[r2SCAN+D4 with independent particles and HSE06's gap, at 589 nm] TiGe16Si15S48 in P1, no. 1, gap: HSE06, wavelength: 589, thickness: 500: refractive index at 589 nm (for photon energies below the direct gap) = 2.63, birefringence at 589 nm (if below the direct band gap) = 0.206
[r2SCAN] Ba16GaAl31O64 in P1, no. 1: calculated density = 4.11 g/cm³, decomposition energy ΔE_d (compound minus competing phases) = 2 meV atom⁻¹, energy of cohesion = 6.23 eV per atom
[r2SCAN+rVV10] Zr3InS in Cmcm, (001) surface: surface energy per unit area = 1.73 J m⁻²
[a search for surface states (r2SCAN+rVV10)] YCu3Te3 in R-3, no. 148 (remark: may differ on a face or cut of like energy): calculated extension of empty surface states into the gap from the conduction band edge = 0.07 eV, calculated extent of occupied surface states into the band gap = 0.12 eV, calculated energy range of the band gap covered by surface states = 0.19 eV